Calculated properties

At the RPBE//r2SCAN+rVV10 level, a neutral Te atom on Si's site in H-covered Si(111) (cell cross-section 1.15 nm² parallel to the surface) (remark: r2SCAN+rVV10 missed its lab check) shows an E_seg, L8 → L1 (negative if favorable) of 0.99 eV, a segregation energy from the eighth atomic layer to the fourth atomic layer (negative if favourable) of 0.00 eV and a segregation energy from layer 8 to the surface layer, with the site's H released as ½ H2 gas (negative if favorable) of -1.56 eV.